Computed values

CCSD(T)//ωB97X-D3(BJ) predicts that the SbI + I⁻ channel of DEA to gaseous SbI$_2$ (remark: not checked against measurements) has a thermodynamic threshold (T = 0 K) of -1.02 eV.
CCSD(T)//ωB97X-D3(BJ) gives the gas-phase dissociative ionization e⁻ + SnCl2(C2H4) → SnCl2 + C2H4⁺ + 2 e⁻ (remark: not checked against measurements) a thermodynamic threshold (T = 0 K) of 10.77 eV.
r2SCAN-D4//ωB97X-D3(BJ) predicts that fragmentation of a free NbBr molecule into atomic niobium and the Br⁻ anion upon electron capture (remark: not checked against measurements) has a thermodynamic threshold (T = 0 K) of 0.59 eV.
B2GP-PLYP-D3(BJ)//ωB97X-D3(BJ) gives the gas-phase dissociative electron attachment e⁻ + GeCl2(OMe) → GeCl2 + OCH3⁻ (remark: not checked against measurements) a thermodynamic threshold (T = 0 K) of 0.25 eV.
PBE0-D3(BJ)//ωB97X-D3(BJ) predicts that the gas-phase ion-pair formation e⁻ + WF3Cl3 → WF2Cl3⁺ + F⁻ + e⁻ (remark: not checked against measurements) has a thermodynamic threshold (T = 0 K) of 9.42 eV.
r2SCAN-D4//ωB97X-D3(BJ) predicts that the reaction CoF(CO)$_3$(g) + e⁻ → CoF(CO)$_2$(g) + CO⁺(g) + 2e⁻ (remark: not checked against measurements; a ground state's spin is unsure) has a thermodynamic threshold (T = 0 K) of 15.00 eV.
ωB97M-V//ωB97X-D3(BJ) gives the gas-phase ion-pair formation e⁻ + SiH3(OSiMe3) → SiH2(OSiMe3)⁺ + H⁻ + e⁻ (remark: not checked against measurements) a thermodynamic threshold (T = 0 K) of 9.75 eV.
r2SCAN-D4//ωB97X-D3(BJ) gives the NbOBr + O⁻ channel of DEA to gaseous NbO$_2$Br (remark: not checked against measurements) a thermodynamic threshold (T = 0 K) of 5.34 eV.
B2GP-PLYP-D3(BJ)//ωB97X-D3(BJ) gives the gas-phase ion-pair formation e⁻ + SiMeEt → SiEt⁺ + CH3⁻ + e⁻ (remark: not checked against measurements) a thermodynamic threshold (T = 0 K) of 9.89 eV.
PBE0-D3(BJ)//ωB97X-D3(BJ) predicts that fragmentation of a free GeS molecule into atomic germanium and the S⁻ anion upon electron capture (remark: not checked against measurements; an atom's spin-orbit lowering may be too small) has a thermodynamic threshold (T = 0 K) of 3.49 eV.
PBE0-D3(BJ)//ωB97X-D3(BJ) gives the electron-induced dipolar dissociation of gaseous MoFCl$_2$ into F⁻ and MoCl$_2$⁺ (remark: not checked against measurements) a thermodynamic threshold (T = 0 K) of 10.53 eV.
r2SCAN-D4//ωB97X-D3(BJ) gives the electron-induced heterolytic dissociation RuBr$_2$(CO) → RuBr$_2$⁻ + CO⁺ in the gas phase (remark: not checked against measurements) a thermodynamic threshold (T = 0 K) of 13.05 eV.
ωB97M-V//ωB97X-D3(BJ) gives the PbH + H⁻ channel of DEA to gaseous PbH$_2$ (remark: not checked against measurements) a thermodynamic threshold (T = 0 K) of 1.41 eV.
r2SCAN-D4//ωB97X-D3(BJ) gives the gas-phase dissociative electron attachment e⁻ + SnCl3(NH2) → SnCl3 + NH2⁻ (remark: not checked against measurements) a thermodynamic threshold (T = 0 K) of 2.23 eV.
CCSD(T)//ωB97X-D3(BJ) gives the gas-phase dissociative ionization e⁻ + LaH(vinyl)2 → La(vinyl)2 + H⁺ + 2 e⁻ (remark: not checked against measurements) a thermodynamic threshold (T = 0 K) of 16.54 eV.
PBE0-D3(BJ)//ωB97X-D3(BJ) predicts that the gas-phase dissociative electron attachment e⁻ + FeCpMe(CO) → FeMe(CO) + Cp⁻ (remark: not checked against measurements) has a thermodynamic threshold (T = 0 K) of 1.11 eV.
B2GP-PLYP-D3(BJ)//ωB97X-D3(BJ) gives the gas-phase dissociative ionization e⁻ + MeNH2 → CH3⁺ + NH2 + 2 e⁻ (parent molecule: methylamine) (remark: this method's mean absolute error is over its lab check's limit) a thermodynamic threshold (T = 0 K) of 13.24 eV.
PBE0-D3(BJ)//ωB97X-D3(BJ) predicts that the reaction W(C$_6$H$_6$)(CO)$_2$(g) + e⁻ → W(C$_6$H$_6$)(CO)(g) + CO⁺(g) + 2e⁻ (remark: not checked against measurements) has a thermodynamic threshold (T = 0 K) of 16.60 eV.
CCSD(T)//ωB97X-D3(BJ) gives the gas-phase dissociative electron attachment e⁻ + SeMe(SiH3) → SeMe + SiH3⁻ (remark: not checked against measurements) a thermodynamic threshold (T = 0 K) of 1.73 eV.
CCSD(T)//ωB97X-D3(BJ) gives the gas-phase dissociative electron attachment e⁻ + GeHCl → GeH⁻ + Cl (remark: not checked against measurements) a thermodynamic threshold (T = 0 K) of 2.82 eV.
r2SCAN-D4//ωB97X-D3(BJ) predicts that the gas-phase ion-pair formation e⁻ + Zr(MeCp)Me(OMe) → Zr(MeCp)Me⁺ + OCH3⁻ + e⁻ (remark: not checked against measurements) has a thermodynamic threshold (T = 0 K) of 9.16 eV.
B2GP-PLYP-D3(BJ)//ωB97X-D3(BJ) predicts that the gas-phase dissociative electron attachment e⁻ + Si(vinyl)F3 → Si(vinyl)F2 + F⁻ (remark: not checked against measurements) has a thermodynamic threshold (T = 0 K) of 3.60 eV.
PBE0-D3(BJ)//ωB97X-D3(BJ) predicts that the gas-phase dissociative ionization e⁻ + MoO2(NEt2) → MoO2 + NEt2⁺ (rearranged) + 2 e⁻ (remark: not checked against measurements) has a thermodynamic threshold (T = 0 K) of 8.96 eV.
ωB97M-V//ωB97X-D3(BJ) predicts that dissociative ionization of gaseous CuCl(CO) into Cu(CO) + Cl⁺ + 2 e⁻ by electron impact (remark: not checked against measurements) has a thermodynamic threshold (T = 0 K) of 18.05 eV.
r2SCAN-D4//ωB97X-D3(BJ) predicts that HfF$_2$⁻ formation by electron attachment to gas-phase HfOF$_2$ with loss of a neutral oxygen atom (remark: not checked against measurements) has a thermodynamic threshold (T = 0 K) of 6.25 eV.
ωB97M-V//ωB97X-D3(BJ) gives the gas-phase dissociative ionization e⁻ + Ru(EtCp)Et → Ru(EtCp) + C2H5⁺ + 2 e⁻ (remark: not checked against measurements) a thermodynamic threshold (T = 0 K) of 11.12 eV.
B2GP-PLYP-D3(BJ)//ωB97X-D3(BJ) predicts that the gas-phase dissociative ionization e⁻ + MoEtCl3 → MoCl3 + C2H5⁺ + 2 e⁻ (remark: not checked against measurements) has a thermodynamic threshold (T = 0 K) of 10.38 eV.
r2SCAN-D4//ωB97X-D3(BJ) predicts that the gas-phase dissociative ionization e⁻ + SnMe3(CH2SiMe3) → SnMe2(CH2SiMe3) + CH3⁺ + 2 e⁻ (remark: not checked against measurements) has a thermodynamic threshold (T = 0 K) of 12.83 eV.
PBE0-D3(BJ)//ωB97X-D3(BJ) gives ion-pair production in the gas phase (e + InCl(NH$_2$)$_2$ → InCl(NH$_2$)⁺ + NH$_2$⁻ + e) (remark: not checked against measurements) a thermodynamic threshold (T = 0 K) of 9.74 eV.
PBE0-D3(BJ)//ωB97X-D3(BJ) gives the gas-phase dissociative ionization e⁻ + AlMe3(PH3) → AlMe3⁺ + PH3 + 2 e⁻ (remark: not checked against measurements) a thermodynamic threshold (T = 0 K) of 9.22 eV.
PBE0-D3(BJ)//ωB97X-D3(BJ) predicts that the gas-phase dissociative electron attachment e⁻ + TeH(tBu) → TeH + tBu⁻ (remark: not checked against measurements) has a thermodynamic threshold (T = 0 K) of 2.14 eV.
PBE0-D3(BJ)//ωB97X-D3(BJ) gives the gas-phase ion-pair formation e⁻ + SiH3(tBu) → SiH2(tBu)⁺ + H⁻ + e⁻ (remark: not checked against measurements) a thermodynamic threshold (T = 0 K) of 10.02 eV.